BaAs2S4 in Cc, #9 was studied in HSEsol, where its ΔE_f equals -0.8 eV per atom.
The (110) surface of Nb6RhAu in Pm-3, #200 was studied in PBEsol, where its surface energy equals 2.8 J/m^2.
CsNi2Se2 in C2/m, #12 (NSP calculation) was studied in r²SCAN+rVV10, where its mean atomic volume equals 22 Å³/atom.
Within r2SCAN, the (10-11) surface of MgZn2P2 in P-3m1, #164 is found to have a surface energy of 0.6 J/m^2.
ZrCuSiAs-type LaZnAsO was studied in r²SCAN+rVV10, where its shear modulus equals 45 GPa and its E equals 113 GPa.
Within r2SCAN, the (001) surface of ScPd7Si2 in I4/mmm, #139 is found to have a surface energy of 1.6 J/m^2.
Fe2Ir in I4/mmm, #139 was studied in r2SCAN, where its compression modulus equals 221 GPa.
The (01-12) surface of ZnIn2SnO6 in R3, #146 was studied in r2SCAN, where its surface energy equals 1.4 J/m^2.
Within r²SCAN+rVV10, the (211) surface of Zr3Si in P42/n is found to have a surface energy of 2.2 J/m^2.
A hydrogen interstitial defect in Ag2HgGeTeSe3 in Cm, #8 was studied in the study of a defect (r²SCAN+rVV10, against HSE06's band edges), where its defect formation energy at mid-gap under the most favorable growth conditions equals 1.10 eV.
Within HSE06, Cu2GeTe2S in Imm2, #44 is found to have a ΔE_f of -0.2 eV per atom.
Within HSE06, arsenic monoselenide in P21/c, #14 is found to have a hole Fermi surface complexity factor (HSE06) of 1.5, a hole mass m_h along the lowest-mass direction with the HSE06 hybrid functional of 1.14 m₀, a HSE06 hole effective mass along the heaviest direction of 1.51 m₀, a minimum vertical separation between the two highest valence bands near the VBM (HSE06) of 0.00 eV, an assured N_v*K* for holes (HSE06) of 1.5 and an assured valence-band density of states effective mass at the HSE06 level of 1.67 m₀.